Computed values

RPBE gives N diffusion along the coincidence interface of Cu(111) with bcc Ta(110) (matched at 14:10 surface cells, rotated by 10.2°, Ta strained by 3.1% and -2.7%) (remark: the same calculation in r2SCAN missed its lab check; an idealized interface; the defect probably lies lower away from the interface) an energy of the substitutional N above the most stable state of N there of 0.72 eV and an energy of the interstitial N above the most stable state of N there of 0.00 eV.
PBEsol predicts that N lattice diffusion in face-centred cubic Ag (remark: the same calculation in r2SCAN missed its lab check) has an energy of the substitutional N above the most stable state of N there of 0.73 eV and an energy of the interstitial N above the most stable state of N there of 0.00 eV.